First-principles data

| Formula | Symmetry | Case | Functional | Remark | Total magnetic moment per cell [μ_B] | Maximum site-projected spin moment [μ_B] |
|---|---|---|---|---|---|---|
| MnSiN$_{2}$ | Pna2$_{1}$ | In atom occupying a Si lattice site, 1 of 8 replaced | PBEsol | doubtful | 0.178 | 3.395 |